Computed values

## Cd6ZnHgS6Te2 (P1)
GGA-PBEsol results
ΔE_mix vs. Cm Cd3ZnS3Te and Cm Cd3HgS3Te: -1.233 meV atom⁻¹